{"formula": "gaseous CH3C(CH3)NCCH", "case": "10 Pa in 100 Pa of N2", "xc": "unimolecular rate theory on r2SCAN-D4//PBE0-D3(BJ)", "remark": "the same calculation in ωB97M-V missed its lab check on main-group rates; faster routes may be missing", "decadic logarithm of the maximum total rate coefficient for single-step unimolecular decomposition in s⁻¹ at 100 °C": -30.1, "decadic logarithm of the maximum total rate coefficient for single-step unimolecular decomposition in s⁻¹ at 200 °C": -20.2, "decadic logarithm of the maximum total rate coefficient for single-step unimolecular decomposition in s⁻¹ at 300 °C": -13.5, "decadic logarithm of the maximum total rate coefficient for single-step unimolecular decomposition in s⁻¹ at 400 °C": -8.8, "lower-limit temperature for total one-step unimolecular decomposition at 0.01 s⁻¹ [°C]": 620}
{"formula": "gaseous CF2CCHC(CF2)OH", "case": "at 10 Pa with 100 Pa N₂ as the bath gas", "xc": "unimolecular rate theory on r2SCAN-D4//PBE0-D3(BJ)", "remark": "the same calculation in ωB97M-V missed its lab check on main-group rates; faster routes may be missing", "decadic logarithm of the maximum total rate coefficient for single-step unimolecular decomposition in s⁻¹ at 100 °C": -28.0, "decadic logarithm of the maximum total rate coefficient for single-step unimolecular decomposition in s⁻¹ at 200 °C": -18.5, "decadic logarithm of the maximum total rate coefficient for single-step unimolecular decomposition in s⁻¹ at 300 °C": -12.4, "decadic logarithm of the maximum total rate coefficient for single-step unimolecular decomposition in s⁻¹ at 400 °C": -8.0, "lower-limit temperature for total one-step unimolecular decomposition at 0.01 s⁻¹ [°C]": 610}
{"formula": "gaseous MoOCl4", "case": "at 10 Pa with 100 Pa N₂ as the bath gas", "xc": "unimolecular rate theory on ωB97M-V//PBE0-D3(BJ)", "remark": "this method missed its lab check on main-group rates", "decadic logarithm of the maximum total rate coefficient for single-step unimolecular decomposition in s⁻¹ at 100 °C": -8.4, "decadic logarithm of the maximum total rate coefficient for single-step unimolecular decomposition in s⁻¹ at 200 °C": -3.8, "decadic logarithm of the maximum total rate coefficient for single-step unimolecular decomposition in s⁻¹ at 300 °C": -0.9, "decadic logarithm of the maximum total rate coefficient for single-step unimolecular decomposition in s⁻¹ at 400 °C": 1.0, "lower-limit temperature for total one-step unimolecular decomposition at 0.01 s⁻¹ [°C]": 255}
{"formula": "gaseous cyclo[CHCHCHCHCHCHCHCH]", "case": "10 Pa in 100 Pa of N2", "xc": "unimolecular rate theory on r2SCAN-D4//PBE0-D3(BJ)", "remark": "the same calculation in ωB97M-V missed its lab check on main-group rates; faster routes may be missing", "decadic logarithm of the maximum total rate coefficient for single-step unimolecular decomposition in s⁻¹ at 100 °C": -33.6, "decadic logarithm of the maximum total rate coefficient for single-step unimolecular decomposition in s⁻¹ at 200 °C": -22.8, "decadic logarithm of the maximum total rate coefficient for single-step unimolecular decomposition in s⁻¹ at 300 °C": -15.7, "decadic logarithm of the maximum total rate coefficient for single-step unimolecular decomposition in s⁻¹ at 400 °C": -10.7, "lower-limit temperature for total one-step unimolecular decomposition at 0.01 s⁻¹ [°C]": 695}
{"formula": "gaseous H2O", "case": "at 10 Pa with 100 Pa N₂ as the bath gas", "xc": "unimolecular rate theory on PBE0-D3(BJ)", "remark": "the same calculation in ωB97M-V missed its lab check on main-group rates", "decadic logarithm of the maximum total rate coefficient for single-step unimolecular decomposition in s⁻¹ at 100 °C": -58.2, "decadic logarithm of the maximum total rate coefficient for single-step unimolecular decomposition in s⁻¹ at 200 °C": -44.1, "decadic logarithm of the maximum total rate coefficient for single-step unimolecular decomposition in s⁻¹ at 300 °C": -35.0, "decadic logarithm of the maximum total rate coefficient for single-step unimolecular decomposition in s⁻¹ at 400 °C": -28.5}
{"formula": "gaseous Al(CH3)2Cp", "case": "10 Pa in 100 Pa of N2", "xc": "unimolecular rate theory on ωB97M(2)//PBE0-D3(BJ)", "remark": "the same calculation in ωB97M-V missed its lab check on main-group rates", "decadic logarithm of the maximum total rate coefficient for single-step unimolecular decomposition in s⁻¹ at 100 °C": -27.3, "decadic logarithm of the maximum total rate coefficient for single-step unimolecular decomposition in s⁻¹ at 200 °C": -17.9, "decadic logarithm of the maximum total rate coefficient for single-step unimolecular decomposition in s⁻¹ at 300 °C": -11.4, "decadic logarithm of the maximum total rate coefficient for single-step unimolecular decomposition in s⁻¹ at 400 °C": -6.8, "lower-limit temperature for total one-step unimolecular decomposition at 0.01 s⁻¹ [°C]": 555}
{"formula": "gaseous MoF6", "case": "10 Pa in 100 Pa of N2", "xc": "unimolecular rate theory on r2SCAN-D4//PBE0-D3(BJ)", "remark": "the same calculation in ωB97M-V missed its lab check on main-group rates", "decadic logarithm of the maximum total rate coefficient for single-step unimolecular decomposition in s⁻¹ at 100 °C": -38.0, "decadic logarithm of the maximum total rate coefficient for single-step unimolecular decomposition in s⁻¹ at 200 °C": -26.0, "decadic logarithm of the maximum total rate coefficient for single-step unimolecular decomposition in s⁻¹ at 300 °C": -18.2, "decadic logarithm of the maximum total rate coefficient for single-step unimolecular decomposition in s⁻¹ at 400 °C": -12.8, "lower-limit temperature for total one-step unimolecular decomposition at 0.01 s⁻¹ [°C]": 790}
{"formula": "gaseous SiBr2", "case": "at 10 Pa with 100 Pa N₂ as the bath gas", "xc": "unimolecular rate theory on r2SCAN-D4//PBE0-D3(BJ)", "remark": "the same calculation in ωB97M-V missed its lab check on main-group rates", "decadic logarithm of the maximum total rate coefficient for single-step unimolecular decomposition in s⁻¹ at 100 °C": -40.1, "decadic logarithm of the maximum total rate coefficient for single-step unimolecular decomposition in s⁻¹ at 200 °C": -29.6, "decadic logarithm of the maximum total rate coefficient for single-step unimolecular decomposition in s⁻¹ at 300 °C": -22.8, "decadic logarithm of the maximum total rate coefficient for single-step unimolecular decomposition in s⁻¹ at 400 °C": -18.1}